DFT results

According to SevenNet-0 (machine-learned potential), intermetallic FeCo3Zn4 [P4/mmm, #123] (-1.5% biaxial strain in the (001) plane) has a volume per atom of 12.1 Å³/atom.

According to GGA-PBEsol, the ruthenium silver fluoride RuAgF6 [R-3, #148] (+2.4% uniaxial strain along [0001]) (remark: doubtful) has a hole effective mass (harmonic mean over directions) of 3.431 mₑ.

According to PET-OMat-S (machine-learned potential), intermetallic Mg4Pd2GaAl [P-6m2, #187] (remark: without LO-TO splitting) has a highest phonon wavenumber at q = 0 (without LO–TO splitting) of 302 1/cm.

According to HSE, AgZnSbO4 [I-4, #82] (on the lattice of AgZnAsO4) has a calculated lowest direct bandgap of 2.129 eV.

At the PET-OMat-S (machine-learned potential) level, Gd3Ag3Si2Ge [P-62m, #189] shows a C44 of 58.56 GPa, a Poisson's ratio from the Hill-averaged bulk and shear moduli of 0.271, a vL (polycrystal) of 4.050 km s⁻¹, an aggregate shear-wave velocity VS of 2.269 km s⁻¹ and a θD from elastic constants of 272.2 K.

At the r²SCAN level, As4Te3 [R-3m, #166] (+0.8% biaxial strain in the (0001) plane) shows a calculated energy gap of 0.00 eV.

Experimentally, unstrained Nb2O5 (orthorhombic, Pbam) has a band gap of 3.5 eV. At the HSE level, N-diniobium pentoxide [C2/m, #12] (-2.4% biaxial strain in the (001) plane) shows a calculated lowest direct bandgap of 3.731 eV, a strain energy of 21.72 meV per atom and an average in-plane stress (tensile positive) of -10.28 GPa.

At the GGA-PBEsol level, BaRhO6Br [P312] (remark: doubtful) shows a static relative permittivity of 20.0.

At the AM05 level, K2CdSnI6 [R3] (remark: without LO-TO splitting) shows a highest phonon wavenumber at q = 0 (without LO–TO splitting) of 113 1/cm.

According to SCAN, KCNS [Pbcm] (remark: doubtful) has a hole effective mass (harmonic mean over directions) of 1.423 mₑ.

According to Stillinger-Weber (force field), HgCdSeTe [Pmn21] has a B0 of 47 GPa.

According to GGA-PBEsol, intermetallic MnGa4 [Im-3m, #229] (+1% biaxial strain in the (110) plane) (remark: not the ground state) has a net magnetization of 0.11 Bohr magnetons per atom.

According to r²SCAN+rVV10, intermetallic Ni3AgCu2Al2 [R3m, #160] (on the lattice of Ni3AgCu2Sn2) has a N(E) within ~0.2 eV of EF of 0.597 states/eV per atom.

At the HSE level, intermetallic HfFeAl5 [P4/mmm, #123] (-3.6% biaxial strain in the (110) plane, other dimensions held) (remark: doubtful: the average over energy may be far from the value at the Fermi level itself, and can even change the other way) shows a N(E) within ~0.2 eV of EF of 0.269 states/eV per atom.

According to PET-OMAD-S (machine-learned potential), the scandium yttrium gallium arsenide Sc2Y2GaAs5 [R-3m, #166] has a volume per atom of 21.3 Å³/atom.

According to rev-vdW-DF2, the vanadium rhenium niobium sulfide VReNbS6 [Cm, #8] has a volume per atom of 17.6 Å³/atom.

According to HSE, the strontium iron copper oxide Sr2FeCuO4 [C2/m, #12] (at 3 GPa) has a calculated energy gap of 2.46 eV.

According to PET-OMat-S (machine-learned potential), InGe2Te3 [Immm, #71] (remark: without LO-TO splitting) has a highest phonon wavenumber at q = 0 (without LO–TO splitting) of 130 1/cm.

At the PET-OMat-S (machine-learned potential) level, Pt3Pd5 [I-4m2] (remark: without LO-TO splitting) shows a highest phonon wavenumber at q = 0 (without LO–TO splitting) of 208 1/cm.

According to HSE, the lead titanium oxide Pb2TiO4 [I4/mmm, #139] (at 6 GPa) has a calculated lowest direct bandgap of 2.644 eV.

At the SCAN level, Cs2SCl2Br4 [I4/mmm, #139] shows a volume per atom of 32.6 Å³/atom.

At the HSE level, intermetallic Fe3Pt12Al [P4/mmm, #123] (+2.25% biaxial strain in the (001) plane, other dimensions held) shows a N(E) within ~0.4 eV of EF of 0.420 states/eV per atom, a spin polarization near the Fermi level of -9.27 % and a largest local magnetic moment (spin contribution) of 3.940 μB.

At the r²SCAN level, the magnesium silver aluminum selenide MgAgAlSe3 [Cm, #8] (Cm order with 57% unlike pairs) shows a calculated energy gap of 0.78 eV.

According to r²SCAN+SOC, intermetallic Hf3Ta3In2 [I4mm, #107] has an E_f of -0.12 eV atom⁻¹.

At the r²SCAN level, TlPbI2Br [Pmmm, #47] (at 1 GPa) shows a volume per atom of 40.9 Å³/atom.

At the HSE level, Ag2GeSiTe4 [Fmm2, #42] shows a lattice parameter a of 8.264 Å, a cell length b of 9.835 Å, a c of 12.17 Å, a ρ_calc of 5.552 g/cm³, a mean distance to the closest neighbouring atom of 2.631 Å and a smallest first-neighbour distance of tellurium of 2.489 Å.

At the r²SCAN level, the magnesium gold phosphide MgAu4P2 [P4_2/mnm, #136] shows an E_f of -0.05 eV atom⁻¹.

At the HSE12 level, Ta2Nb2Ni5 [Immm] (on the lattice of Ta2Nb2Ir5) shows a calculated energy gap of 0.00 eV.

At the GGA-PBEsol level, Ba2VO3H [Immm, #71] (remark: doubtful: it relaxed to a cell whose proportions differ from the given one's by over 8%) shows a hole effective mass (harmonic mean over directions) of 4.904 mₑ, a Hill-averaged shear modulus GH of 52.86 GPa, a Young's modulus (Voigt–Reuss–Hill average) of 135.5 GPa, a largest local magnetic moment (spin contribution) of 1.272 μB, a Poisson's ratio from the Hill-averaged bulk and shear moduli of 0.282 and a vL (polycrystal) of 5.309 km s⁻¹.

According to WC, intermetallic LuHfIn [P4/nmm, #129] has a N(E) within ~0.2 eV of EF of 0.867 states/eV per atom.

At the r²SCAN level, Ag2SiS3 [P2_1/c, #14] (+1% uniaxial strain along [010]) shows a volume per atom of 21.5 Å³/atom.

At the HSE level, La2Hf2O5Se2 [I4/mmm] (+1.5% biaxial strain in the (001) plane) shows a calculated energy gap of 2.97 eV.